| Compound | Symmetry | Case | lab value | Method | Remark | Result |
|---|---|---|---|---|---|---|
| M-type lutetium tantalate | - | W-for-Ta substitution, 1 out of 4 | - | LAK | - | M_tot per cell 1 μ_B; largest local spin magnetic moment μ_spin 0.773 μ_B |
| Mg2Zn5O7 (magnesium zinc oxide) | #160 | Cu-for-Zn substitution (site 5 of 5), 1 out of 15 | - | DFT (r2SCAN) | - | M_tot per cell 1 μ_B; largest local spin magnetic moment μ_spin 0.655 μ_B |
| BiSbSe3 | R3m | - | - | PBE+D3(BJ) | - | volume per atom 27 Å3/atom |
| TaVO5 (tantalum vanadium oxide) | #11 | (010) surface, 5.6 Å slab | - | DFT (PBE) | - | ionisation energy 6.9 eV |
| CsRbClBr | P4/mmm | - | - | HSE06@PBE | - | calculated band-gap energy 5.5 eV |
| ordered Cd0.5Zn0.5 | - | film with its surfaces parallel to the (11-20) planes, thickness of about 9 Å, with substitution of the outermost Cd by Ag | - | DFT (PBE) | - | electron work function 3.9 eV |
| ScGe (scandium monogermanide) | #63 | - | - | DFT-LDA | doubtful: it includes the strain energy of another functional's geometry | ΔHf -1.0 eV atom⁻¹ |
| Bi3SbSeTe5 | - | sheet | - | DFT (r2SCAN) | doubtful | ionisation energy 5.6 eV |
| In2O3 (indium(III) oxide) | #15 | (001) surface, 10.6 Å slab | In2O3 (Ia-3): ionisation energy 8.15 eV | DFT (PBEsol) | - | ionisation energy 6.3 eV |
| MgGeO3 | C2/m | (100) surface, 21.3 Å film | - | DFT (PBEsol) | - | average nearest-neighbour interatomic distance 1.867 Å; slab thickness between the outermost nuclei 20.15 Å; closest atom–atom distance 1.739 Å |
| ordered Zr0.5Ti0.5Si (100) surface | #31 | 7.5 Å slab | - | DFT (PBE) | - | DOS within ~0.2 eV of EF 0.600 states/eV per atom |
| Al1 B1 N2 (11-20) surface | #156 | 4.3 Å slab | - | DFT (PBEsol) | - | ionisation energy 5.0 eV |